Calculated properties

- Hf5Nb3C8 (#123), under biaxial strain of -0.75% in the (100) plane: DFT-LDA density of electronic states g(E) within roughly 0.4 eV on either side of the Fermi level 0.247 states/eV per atom
- La2YLuO6 (#6): SevenNet-0 (machine-learned potential) formation enthalpy -3.5 eV/atom
- marcasite-type RuTe2: GGA-PBE softest optical mode frequency at q = 0 (negative if unstable) 100.7 cm^-1
- AgAsSe2 (#166), at 1.5 GPa: r²SCAN relative change in volume ΔV/V0 -1.972 %
- Ga2AlSb3 (Imm2), +1.2% biaxial strain in the (001) plane: GGA-PBE (remark: doubtful: the gap is so narrow that the bands may be crossed or inverted) calculated band gap 0.0 eV
- Nd2O2Se (#164), under biaxial strain of +2% in the (0001) plane: r²SCAN largest single-site spin moment (m_max) 2.680 μB
- PdZrP2 (#129): GGA-PBE mass per unit volume 6.698 g/cc, ⟨dNN⟩ 2.606 Å, unit-cell parameter a 3.740 Å, c 9.204 Å, mean Pd-site bond distance (CN = 8) 2.579 Å
- ordered Ta0.5Nb0.5P (#7), Pc chemical order, 38% hetero-pairs: PET-OMat-S (machine-learned potential) polycrystalline shear modulus in the Voigt-Reuss-Hill approximation 111.7 GPa, VRH-averaged elastic modulus E 281.8 GPa
- Tl4PtNiH4 (#123): MACE-MPA-0 (machine-learned potential) (remark: without LO-TO splitting) top zone-centre optical mode 1894 cm^-1
- rock salt SnTe: DFT-LDA longitudinal sound velocity vl (polycrystalline) 3.747 km s⁻¹, transverse sound velocity vt of the polycrystalline aggregate 2.243 km s⁻¹, Debye temperature (elastic) 236.4 K [expt.: longitudinal speed of sound = 3005 m/s, transverse speed of sound = 1838 m/s, Debye temperature = 170.5 K (NaCl type, 4.5e+20 carriers per cm³, from elastic constants)]
- Ni3In2 (#166), strained +3.6% in shear between [11-20] and [1-100]: GGA-PBE ⟨dNN⟩ 2.593 Å, shortest center-to-vertex distance in the In coordination polyhedron 2.608 Å, longest In bond length in the first coordination shell 2.731 Å
- In2GaPAs2 (#119): PET-OMat-S+D3(BJ) (machine-learned potential) elastic constant C44 38.61 GPa, Voigt-Reuss-Hill Poisson ratio ν_VRH 0.298, HV (empirical estimate) 4.309 GPa, longitudinal sound velocity vl (polycrystalline) 4.379 km s⁻¹, transverse sound velocity vt of the polycrystalline aggregate 2.347 km s⁻¹, Debye temperature (elastic) 264.6 K
- SnGeSi8C10 (#6), strained +1.8% in shear between [001] and [010]: GLLB-SC conduction-band effective mass 0.34 m_0
- NbSbI (P-6m2): r²SCAN density of electronic states g(E) within roughly 0.2 eV on either side of the Fermi level 0.605 states/eV per atom
- Sn2CGe (#6), at 6 GPa: optB88-vdW calculated band gap 0.0 eV
- BN, 2D slab: MS2 electron affinity (EA) 1.0 eV
- PdNi2 (#194): GGA-PBEsol magnetization M 0.6 Bohr magnetons per atom
- Nb3WO8 (#10), under biaxial strain of -1% in the (001) plane: PW91 density of electronic states g(E) within roughly 0.4 eV on either side of the Fermi level 0.425 states/eV per atom
- VMnAg5 (Cm): GGA-PBE (remark: not the ground state) density of electronic states g(E) within roughly 0.2 eV on either side of the Fermi level 0.752 states/eV per atom, spin polarization around the Fermi energy 48.65 %, largest single-site spin moment (m_max) 4.117 μB
- Ga3AlP2As2 (#156): WC (remark: doubtful: it includes the strain energy of another functional's geometry) formation enthalpy -0.4 eV/atom
- NaCrP2S7 (#5), under biaxial strain of +1.2% in the (001) plane: GGA-PBE unit-cell parameter a 8.749 Å, b 9.872 Å, c 6.645 Å, mass per unit volume 2.152 g/cc, ⟨dNN⟩ 2.175 Å, shortest center-to-vertex distance in the P coordination polyhedron 2.034 Å
- ordered Cd0.5Zn0.5Se (#160), under biaxial strain of +1% in the (0001) plane: PET-OMAD-S+D3(BJ) (machine-learned potential) strain energy 1.539 meV per atom, direction-averaged in-plane stress σip (positive for tension) 0.999 GPa
- B2 MgAg, +3% uniaxial strain parallel to [110]: PET-OMAD-S (machine-learned potential) (remark: without LO-TO splitting) top zone-centre optical mode 216 cm^-1
- NaCl-type CsH: PET-OMAD-S (machine-learned potential) longitudinal sound velocity vl (polycrystalline) 2.234 km s⁻¹, transverse sound velocity vt of the polycrystalline aggregate 1.349 km s⁻¹, Debye temperature (elastic) 142.0 K
- Hf2SnGeO8 (Immm), at 10 GPa: HSE06@PBE calculated band gap 4.1 eV
- Pb2BiTaO6 (#38), +2.4% biaxial (001) strain at constant perpendicular cell length: HSE06@PBE calculated band gap 3.0 eV
- CrPd3 (#166): PET-OMat-S (machine-learned potential) (remark: not the ground state) formation enthalpy 0.0 eV/atom
- MgCoO2 (R-3m), at 8 GPa: GGA-PBEsol electronic density of states at the Fermi level N(EF) 0.622 states/eV per atom, ⟨vF⟩ 1.550 10⁵ m/s, spin polarization around the Fermi energy -100 %, largest single-site spin moment (m_max) 2.491 μB
- ordered Sn0.3Ge0.7 (#8): rev-vdW-DF2 density of electronic states g(E) within roughly 0.2 eV on either side of the Fermi level 0.092 states/eV per atom
- ordered PbSe0.5Te0.5 (#166), at 0.5 GPa: PET-MAD-S 1.6 (machine-learned potential) (remark: without LO-TO splitting) top zone-centre optical mode 122 cm^-1
- zinc blende GaBi, at 2 GPa: DFT-LDA density of electronic states g(E) within roughly 0.2 eV on either side of the Fermi level 0.120 states/eV per atom
- Li2FeO3 (#12), under biaxial strain of +1% in the (001) plane: GGA-PBEsol density of electronic states g(E) within roughly 0.4 eV on either side of the Fermi level 0.416 states/eV per atom, largest single-site spin moment (m_max) 1.683 μB, strain energy 1.314 meV per atom, direction-averaged in-plane stress σip (positive for tension) 2.953 GPa